| crystal | space group | functional | highest magnetic moment on any atom [μ_B] | saturation magnetisation μ_0M_s [T] | absolute value of the spin polarization at EF [%] | energy advantage of parallel spin alignment over the best alternative arrangement [meV per magnetic atom] |
|---|---|---|---|---|---|---|
| tetragonal MgFeIr | P4mm | r²SCAN | 3.16 | 0.00 | 0.00 | -14 |